Computed values

[SevenNet-0 (machine-learned potential)] Al1 Ga1 La2 O6 [C2/m, monoclinic], (001) biaxial strain, ε = +1%: energy relative to the unstrained cell = 2.215 meV/atom, mean in-plane stress, positive in tension = 3.014 GPa
[DFT-PBEsol] smithsonite (ZnCO3) [R-3c], -1.5% biaxial strain in the (10-10) plane: calculated band gap = 3.63 eV
[DFT-PBE] Ta3C2 [P63/mmc]: volume = 13.3 Å³/atom
[PBE+D2] ordered Ge0.5Si0.5C [P-6m2, hexagonal]: calculated band gap = 1.24 eV
[DFT-PBEsol] Al1 In1 N4 Sc2 [P3m1, trigonal]: electron effective mass = 0.25 m_e
[DFT-PBE] Ag1 Au3 S2 [C2/m, monoclinic]: mean distance from the Ag site to its 12 nearest neighbours = 3.294 Å
[PET-OMat-S (machine-learned potential)] Sb2S3, sheet, +0.5% biaxial strain in its plane: lowest optical phonon at the zone centre (negative if imaginary) = 45.51 cm⁻¹
[optB88-vdW] C2 Nb1 Ti1 [P4/mmm, tetragonal], +4.5% biaxial (001) strain at constant perpendicular cell length: density of states within about 0.2 eV of the Fermi level = 0.362 states/eV per atom, mean Fermi velocity = 5.940 10⁵ m/s